formula, space group, system, functional, calculated smallest direct gap [eV]
triclinic C2H6N10O2, P-1, pressurized to 4.5 GPa, HSE06+D3, 4.427
hexagonal RbBaAs, P-62m, -, r²SCAN, 0.690